At the optB88-vdW//rev-vdW-DF2 level, the reaction RhCl(PF3)2* → Rh(PF3)2* + Cl* on Rh(111) precovered with 6.4 CH3 per nm² (1.57 nm² cell) (remark: the same calculation in rev-vdW-DF2 missed its lab check on clean surfaces' barriers; the saddle has no imaginary mode on a rigid slab) shows an activation barrier from the adsorbed reactant of 0.33 eV, an energy of the transition state relative to the gas-phase reactant of -2.79 eV and an energy of the transition state less that on the clean surface, both relative to the gas of 0.55 eV. According to optB88-vdW//rev-vdW-DF2, the dissociation of adsorbed CHNH₂ into adsorbed CNH₂ and H on Mo(111) (remark: the same calculation in rev-vdW-DF2 missed its lab check) has an activation barrier from the adsorbed reactant of 0.35 eV.